{"compound": "cubic zirconium tungstate", "space_group": "P2₁3", "system": "manganese atom occupying a zirconium lattice site (Mn_Zr)", "method": "r2SCAN, against HSE06's band edges", "donor level below the CBM [eV]": 4.38, "defect acceptor level above the valence band edge [eV]": 2.78, "distance of the deepest charge transition level from the closer band edge [eV]": 2.40}
{"compound": "Hf3O3N2", "space_group": "Cmcm", "system": "V on Hf's site", "method": "r2SCAN, against HSE06's band edges", "donor level below the CBM [eV]": 2.85, "defect acceptor level above the valence band edge [eV]": 2.42}
{"compound": "wurtzite indium phosphide", "space_group": "P6₃mc", "system": "sulfur interstitial defect (Sᵢ)", "method": "r2SCAN+rVV10, against HSE06's band edges", "donor level below the CBM [eV]": 1.36, "distance of the deepest charge transition level from the closer band edge [eV]": 0.12}
{"compound": "zircon-type ZrSiO₄", "system": "lithium interstitial defect (Liᵢ)", "method": "r2SCAN, against HSE06's band edges", "donor level below the CBM [eV]": 1.17, "distance of the deepest charge transition level from the closer band edge [eV]": 1.17}
{"compound": "orthorhombic tetraarsenic triselenide", "space_group": "Pnma", "system": "arsenic-on-selenium antisite (As_Se)", "method": "r2SCAN+rVV10, against HSE06's band edges", "donor level below the CBM [eV]": 1.85, "defect acceptor level above the valence band edge [eV]": 1.10, "distance of the deepest charge transition level from the closer band edge [eV]": 0.94}
{"compound": "monoclinic GaAgTeS", "space_group": "Cc", "system": "chromium atom occupying a gallium lattice site (Cr_Ga)", "method": "r2SCAN+rVV10, against HSE06's band edges", "donor level below the CBM [eV]": 1.36, "defect acceptor level above the valence band edge [eV]": 0.99, "distance of the deepest charge transition level from the closer band edge [eV]": 0.64, "peak emission energy Eem of the defect [eV]": 0.81, "classical energy barrier to non-radiative capture at the defect [eV]": 0.93}
{"compound": "monoclinic ordered AgGaSe₀.₅S₁.₅", "space_group": "C2", "system": "antimony atom occupying a sulfur lattice site (Sb_S)", "method": "r2SCAN, against HSE06's band edges", "donor level below the CBM [eV]": 1.53, "defect acceptor level above the valence band edge [eV]": 1.42, "distance of the deepest charge transition level from the closer band edge [eV]": 0.61}
{"compound": "triclinic rhenium ditelluride", "space_group": "P1̄", "system": "iron interstitial defect (Feᵢ)", "method": "r2SCAN+rVV10, against HSE06's band edges", "donor level below the CBM [eV]": 0.44, "distance of the deepest charge transition level from the closer band edge [eV]": 0.43}
{"compound": "Pb8Zr5Ti3O24", "space_group": "Pm", "system": "Tl on Pb's site", "method": "r2SCAN, against HSE06's band edges", "donor level below the CBM [eV]": 2.61, "distance of the deepest charge transition level from the closer band edge [eV]": 1.01, "dopant acceptor level above the VBM [eV]": 1.01}
{"compound": "weberite-type TaLa₃O₇", "system": "sodium interstitial defect (Naᵢ)", "method": "r2SCAN, against HSE06's band edges", "donor level below the CBM [eV]": 0.50, "distance of the deepest charge transition level from the closer band edge [eV]": 0.50}
{"compound": "monoclinic In₂Cs₂Sb₃", "space_group": "P2₁/c", "system": "iron interstitial defect (Feᵢ)", "method": "r2SCAN+rVV10, against HSE06's band edges", "donor level below the CBM [eV]": 1.16, "defect acceptor level above the valence band edge [eV]": 1.06, "distance of the deepest charge transition level from the closer band edge [eV]": 0.41}
{"compound": "tetragonal ordered Mg₀.₂Hg₀.₈S", "space_group": "I4̄m2", "system": "arsenic interstitial defect (Asᵢ)", "method": "a hydrogen-like model (on r2SCAN+rVV10's band mass)", "remark": "a hydrogen-like estimate", "donor level below the CBM [eV]": 0.01, "distance of the deepest charge transition level from the closer band edge [eV]": 0.01}